| compound | symmetry | system | functional | remark | result |
|---|---|---|---|---|---|
| fluorinated (-111) surface of monoclinic ZrO2 with 18.0 F atoms per nm² | - | top Zr atom (originally bonded to 6 F; already out on the surface, 6.4 Å from its lattice site) carrying 2 CF3COO (the surface has 2 F fewer), rebuilt surface, 1.33 nm² simulation cell | r2SCAN+rVV10 | the surface has many rebuilt forms, and lower ones may exist; the surface is metastable, as it has a lower form | atoms-in-molecules (AIM) Bader charge of Zr 2.84 e; total Bader charge of the ligands -1.43 e; distance the Zr atom is displaced outwards -0.25 Å; shortest zirconium–surface bond length 2.13 Å; residual coordination number of the Zr atom to the surface 3 |
| ordered In0.25Al0.75P | P-43m, #215 | zirconium on the aluminum site, alloy with an ordered atomic arrangement | r²SCAN | - | QTAIM charge of the Zr atom with the defect in the +1 charge state 1.91 e |
| rhombohedral perovskite LAO | - | zirconium on the lanthanum site | r²SCAN | this charge state isn't settled | QTAIM charge of the Zr atom with the defect in the -1 charge state 1.96 e |